Within PBEsol, Mg$_5$In [P-62m] (remark: doubtful) is found to have an average DOS within approximately ±0.2 eV of the Fermi level of 0.429 states/eV per atom.
Within WC, the (110) surface of Na2CdPb [F-43m] (5.3 Å film) is found to have an average DOS within approximately ±0.2 eV of the Fermi level of 0.153 states/eV per atom.